Computed values

formula  case  functional  remark  initial-state oxygen 1s core-electron binding energy minus its mean value in the film without defects [eV]  O 1s binding energy shift in the initial-state approximation, relative to the same atom without the defect [eV]
amorphous phase of InGaZnO₄ (270 K/ps quench)  O atom (bonded to 1 Ga and 2 Zn; 3.32 Å from the defect) at an O vacancy holding one H (charge +1; as H on metal; the missing O was bonded to 2 In and 2 Zn; nearest metals In at 1.9 Å, In at 2.4 Å, Zn at 2.8 Å, Zn at 2.8 Å and Zn at 3.0 Å)  r²SCAN  not checked against measurements; a learned potential made the glass; without the cell's charged background, about 0.2 eV higher per unit of positive charge; with the core hole its sign may differ  -0.43  0.12